DFT results

Crystal & Space group & Functional & Result \\
\hline
CO$_2$ & P4$_2$/mnm, tetragonal & r2SCAN meta-GGA & computed band gap 7.20 eV \\
K2TlAs & Amm2 & SevenNet-0 (machine-learned potential) & bulk modulus 15 GPa \\